Simulation summary

Crystal; Space group; Case; Functional; Remark; Result
Cu2InBS4; No. 82; -; CAM-B3LYP; doubtful: it includes the strain energy of another functional's geometry; mixing energy relative to CuInS2 and CuBS2 in the I-42d structure 21.47 meV per atom
Cs4H3Br; No. 47; -; r2SCAN meta-GGA; doubtful; harmonic average of the effective mass of holes over crystal directions 0.998 mₑ
SrLaPt2P2; P-3m1; -; DFT (PBEsol); without LO-TO splitting; top zone-centre optical mode 303 cm⁻¹
SrLaAuS3; No. 63; -; r2SCAN meta-GGA; -; harmonic average of the effective mass of holes over crystal directions 0.638 mₑ
TiPdGe; No. 187; -; r2SCAN meta-GGA; -; "density of states within about 0.2 eV of the Fermi energy 0.441 states/eV per atom; avg. Fermi velocity v_F 4.093 10⁵ m/s; directionally averaged bare plasma frequency 3.763 eV; unscreened plasma energy in the basal plane 2.710 eV; ω_p ∥ c 5.271 eV; (ρλ)_avg over directions 17.28 10⁻¹⁶ Ω m²"
Tl3In2I5; No. 12; -; DFT (PBEsol); -; V/N 40.2 Å³ per atom
Pd4Ag; R-3m; -; DFT (PBEsol); -; density of states within about 0.2 eV of the Fermi energy 1.627 states/eV per atom
YAu2Cd; No. 225; -; HSE12s; -; theoretical energy gap 0.00 eV
HgMg3Se3Te; P3m1; -; HSE06 hybrid DFT; -; theoretical energy gap 1.30 eV
AlRu; No. 123; -; r2SCAN meta-GGA; -; "density of states within about 0.4 eV of the Fermi energy 0.723 states/eV per atom; directionally averaged bare plasma frequency 8.013 eV; unscreened plasma energy in the basal plane 8.004 eV; ω_p ∥ c 8.033 eV; (ρλ)_avg over directions 5.560 10⁻¹⁶ Ω m²; ab-plane ρ × λ 5.566 10⁻¹⁶ Ω m²"
Mg3HgS4; Cmmm; +3.6% shear strain between [100] and [010]; HSE06 hybrid DFT; -; minimum optical phonon frequency ω_min at the Γ point (imaginary modes negative) 61.75 cm⁻¹
ordered Cs0.5Rb1.5PtH2; No. 38; -; PET-MAD-S 1.6 (machine-learned potential); -; Debye temperature (elastic) 155.0 K
Sr3La4O9; No. 155; fixed Ba3La4O9 cell; r2SCAN0; -; theoretical energy gap 5.37 eV
Ge3Si2C3; No. 42; -; BEEF-vdW; -; V/N 13.7 Å³ per atom
Nb2Si3C5; No. 156; -; HSE06 hybrid DFT; -; V/N 11.8 Å³ per atom
KLaGe2O6; No. 44; -; LC-ωPBE; doubtful: the cell is unstable against strain in DFT; K_0 223 GPa